Simulation summary

DD-PBE0 on HSE06 geometries gives a gold substitutional (Au_Si) in diamond cubic Si (charge +1, spin 1, about Cs symmetry, nucleus: Si with 4 Si at 2.34 to 2.37 Å, 3.92 Å from the atom with the most spin) (remark: the ground state is unsure) a Voronoi spin population of the atom of 0.029 electrons.